DFT results

formula & space group & theory & lowest optical phonon at the zone centre (negative if imaginary) [cm⁻¹] \\
\hline
zirconium tantalum silicide Zr$_{2}$Ta$_{3}$Si$_{4}$ & P2$_{1}$/c, No. 14 & MACE-MPA-0 (machine-learned potential) & 95.57 \\
Bi3SeS3 & P21/m & GGA-PBEsol & 24.23 \\
ZnCd$_{2}$SeTe$_{2}$ & Cm, No. 8 & Stillinger-Weber (force field) & 69.30 \\
CdK$_{2}$GeSe$_{4}$ & I$\bar{4}$2m, No. 121 & MACE-MPA-0 (machine-learned potential) & 38.78 \\